anatase (TiO2), substitutional Cr on the Ti site, charge 0, spin 1, about C2v symmetry, nucleus: Cr with 6 O at 1.77 to 2.06 Å, part of the defect and with the most spin by DFT-HSE06 (remark: transition-metal guests' couplings missed their lab check; the orbital term is left out, and may be large) → A_iso(⁵³Cr) 30.0 MHz, axial part (A∥ − A_iso)/2 of the ⁵³Cr hyperfine tensor -13.2 MHz